HSE06 on r2SCAN geometries gives a Zn atom (neighbours O at 1.87, 1.91 and 2.00 Å; nearest metal Zn at 2.87 Å; 4.93 Å from the defect) at an O vacancy holding one H (charge 0; as H on metal; the missing O was bonded to 4 Zn; nearest metals Zn at 1.8 Å, Zn at 1.8 Å, Zn at 2.2 Å, Zn at 2.7 Å and Zn at 3.3 Å) in Ga-Zn-O in the amorphous phase (Ga:Zn at. ratio 1:5) (remark: not checked against measurements; a learned potential made the glass; it may ionize in a larger cell; the isotropic part lacks core polarization; this form is never the stable one in HSE06) an isotropic value of the ⁶⁷Zn hyperfine A tensor of 11.2 MHz, a smallest-magnitude principal value of the ⁶⁷Zn hyperfine tensor of 10.9 MHz, a ⁶⁷Zn hyperfine principal value (intermediate in magnitude) of 11.2 MHz and a largest-magnitude principal value of the ⁶⁷Zn hyperfine tensor of 11.5 MHz. LAK on r2SCAN geometries gives a Zn atom (neighbours O at 1.85, 1.91 and 2.00 Å; nearest metal Ga at 2.87 Å; 1.99 Å from the defect) at an O vacancy (charge +1; the missing O was bonded to 2 In, 1 Ga and 1 Zn; nearest metals Ga at 1.6 Å, Zn at 2.0 Å, In at 2.1 Å, In at 2.5 Å and Zn at 3.3 Å) in amorphous phase of InGaZnO$_{4}$ (3 K/ps quench) (remark: not checked against measurements; a learned potential made the glass; the isotropic part lacks core polarization; this form is never the stable one in HSE06) an isotropic value of the ⁶⁷Zn hyperfine A tensor of 33.0 MHz, a smallest-magnitude principal value of the ⁶⁷Zn hyperfine tensor of 21.9 MHz, a ⁶⁷Zn hyperfine principal value (intermediate in magnitude) of 28.2 MHz and a largest-magnitude principal value of the ⁶⁷Zn hyperfine tensor of 49.0 MHz. HSE06 on r2SCAN geometries predicts that a Zn atom (neighbours O at 1.85, 1.88 and 1.92 Å; nearest metal Zn at 2.89 Å; 4.51 Å from the defect) at an O vacancy (charge +1; the missing O was bonded to 2 Ga and 1 Zn; nearest metals Ga at 1.7 Å, Ga at 1.7 Å, Zn at 2.0 Å, Zn at 3.1 Å and Zn at 3.5 Å) in amorphous InGaZnO_x (In/Ga/Zn molar ratio 1/3/6) (remark: not checked against measurements; a learned potential made the glass; the isotropic part lacks core polarization; this form is never the stable one in HSE06) has an isotropic value of the ⁶⁷Zn hyperfine A tensor of 14.9 MHz, a smallest-magnitude principal value of the ⁶⁷Zn hyperfine tensor of 14.3 MHz, a ⁶⁷Zn hyperfine principal value (intermediate in magnitude) of 14.5 MHz and a largest-magnitude principal value of the ⁶⁷Zn hyperfine tensor of 16.1 MHz. HSE06 on r2SCAN geometries gives a Zn atom (neighbours O at 1.88, 1.94 and 1.95 Å; nearest metal Zn at 2.82 Å; 2.14 Å from the defect) at an O vacancy (charge +1; the missing O was bonded to 4 Zn; nearest metals Zn at 1.9 Å, Zn at 1.9 Å, Zn at 2.1 Å, Zn at 2.8 Å and Ga at 3.3 Å) in Ga-Zn-O in the amorphous phase (Ga:Zn at. ratio 1:1) (remark: not checked against measurements; a learned potential made the glass; the isotropic part lacks core polarization; this form is never the stable one in HSE06) an isotropic value of the ⁶⁷Zn hyperfine A tensor of 19.0 MHz, a smallest-magnitude principal value of the ⁶⁷Zn hyperfine tensor of 15.4 MHz, a ⁶⁷Zn hyperfine principal value (intermediate in magnitude) of 18.3 MHz and a largest-magnitude principal value of the ⁶⁷Zn hyperfine tensor of 23.2 MHz.